Calculated properties

crystal, symmetry, theory, result
HfFePt2, "I4/mmm, no. 139", r²SCAN, theoretical E_g^SOC 0.00 eV
Fe2SiO4, "R-3, no. 148", r2SCAN+U, average Bader charge of Fe 1.48 e; average Bader charge of Si 3.30 e; average Bader charge of O -1.56 e
LaY2Co, Cmcm, r²SCAN, electric field gradient V_zz at Co -5.56 ×10²¹ V/m²; (V_xx − V_yy)/V_zz at the Co site 0.63; abs(C_Q) for Co 56.4 MHz; highest ν_NQR(Co) 11.6 MHz
RuBiAsO, "P4/nmm, no. 129", r²SCAN, As 4s orbital occupancy per atom 1.6; band center ε_4s − E_F of occupied As states -11.49 eV; As 4p orbital occupancy per atom 3.4; band center ε_4p − E_F of occupied As states -3.79 eV; O 2p orbital occupancy per atom 4.8; band center ε_2p − E_F of occupied O states -4.74 eV
SrMgAu5, "I-4m2, no. 119", r²SCAN, Sr 4d projected DOS at the Fermi level (states/eV per Sr atom) 0.44; Au 5d projected DOS at the Fermi level (states/eV per Au atom) 0.079
LiLuMnO3, Cmcm, r2SCAN+U, magnetic moment per atom 0.00 Bohr magnetons per atom
Pa8TiS17, C2/m, r²SCAN, Ti–S nearest-neighbor distance 2.39 Å; Pa–S nearest-neighbor distance 2.73 Å
La2PtAu3Ga4, "P-4m2, no. 115", r²SCAN, interband ε_2 at 0.5 eV 98; interband ε_2 at 0.75 eV 49; interband ε_2 at 1 eV 36; interband ε_2 at 1.25 eV 23; interband ε_2 at 1.5 eV 21; interband ε_2 at 2 eV 17